Compound	Space group	Case	Functional	Remark	Result
Ba2Ag4InGa3	P-4m2	-	DFT-r2SCAN	-	elastic shear modulus 11.0 GPa; Young's modulus E 30.9 GPa; elastic anisotropy index Aᵁ 5.5
CuLaOS	P4/nmm	neutral lanthanum-site vacancy, La-rich	DFT-r2SCAN	ends as another defect, in which one Cu atom has left its own site and ends 1.1 Å from the empty one	defect formation energy 7.80 eV